LAK on r²SCAN geometries gives an O atom (bonded to 4 Zn; 2.58 Å from the defect) at an O vacancy holding two H (charge 0; as two H on metals; the missing O was bonded to 2 In and 1 Zn; nearest metals In at 2.1 Å, In at 2.5 Å, Zn at 2.5 Å, Zn at 2.6 Å and Zn at 3.7 Å) in low-density a-InGaZnO₄ model with ρ = 4.75 g·cm⁻³ (remark: such values missed their lab check; a learned potential made the glass) a ¹⁷O quadrupole coupling constant (C_Q) of 1.87 MHz. r2SCAN meta-GGA predicts that an O atom (bonded to 2 In and 1 Zn; to 3 In and 1 Zn without the defect; 1.92 Å from the defect) at an O vacancy (charge +2; the missing O was bonded to 3 In and 1 Zn; nearest metals In at 2.1 Å, In at 2.4 Å, Zn at 2.5 Å, In at 2.8 Å and Zn at 3.1 Å) in a-InGaZnO (In:Ga:Zn = 2:1:1) (remark: such values missed their lab check; a learned potential made the glass; includes a lasting rearrangement of the glass) has a ¹⁷O quadrupole coupling constant (C_Q) of 4.47 MHz and an asymmetry parameter η of the electric field gradient tensor of 0.18. r2SCAN meta-GGA gives an O atom (bonded to 2 In, 1 Ga and 1 Zn; 2.34 Å from the defect) at interstitial H (charge +1; as a hydroxyl; nearest metals Ga at 2.4 Å, Zn at 2.6 Å, In at 2.6 Å, Ga at 2.7 Å and Zn at 2.9 Å) in a-InGaZnO (In:Ga:Zn = 1:3:2) (remark: such values missed their lab check; a learned potential made the glass; the sign means little, as η is near 1) a ¹⁷O quadrupole coupling constant (C_Q) of -3.29 MHz and an asymmetry parameter η of the electric field gradient tensor of 0.96. LAK on r²SCAN geometries gives an O atom (bonded to 1 In, 1 Ga and 1 Zn at 1.83 to 2.12 Å) in a-InGaZnO (In:Ga:Zn = 4:1:1) (defect-free quenched configuration #1) (remark: such values missed their lab check; a learned potential made the glass) a ¹⁷O quadrupole coupling constant (C_Q) of 4.29 MHz. r²SCAN with semicore states gives an O atom (bonded to 3 In and 1 Zn at 1.95 to 2.47 Å) in a-InGaZnO (In:Ga:Zn = 3:1:1) (defect-free quenched configuration #1) (remark: such values missed their lab check; a learned potential made the glass) a ¹⁷O quadrupole coupling constant (C_Q) of 2.27 MHz. r2SCAN meta-GGA predicts that an O atom (bonded to 1 Ga and 2 Zn; 3.93 Å from the defect) at an O vacancy (charge 0; the missing O was bonded to 4 Zn; nearest metals Zn at 1.7 Å, Zn at 1.9 Å, Zn at 1.9 Å, Zn at 3.0 Å and In at 3.4 Å) in amorphous In-Ga-Zn oxide (In:Ga:Zn = 1:1:4) (remark: such values missed their lab check; a learned potential made the glass) has a ¹⁷O quadrupole coupling constant (C_Q) of -2.70 MHz and an asymmetry parameter η of the electric field gradient tensor of 0.72.